Calculated properties

Task: estimate the B2GP-PLYP-D3(BJ)//ωB97X-D3(BJ) result for the gas-phase dissociative electron attachment e⁻ + Co(EtCp)F → Co(EtCp) + F⁻ (remark: not checked against measurements).
Answer: reaction threshold energy from thermochemistry at 0 K 1.73 eV

Task: estimate the CCSD(T)//ωB97X-D3(BJ) result for the gas-phase dissociative electron attachment e⁻ + CuCl(C2Me2) → CuCl⁻ + MeC≡CMe (C2Me2: 2-butyne) (remark: not checked against measurements).
Answer: reaction threshold energy from thermochemistry at 0 K 0.62 eV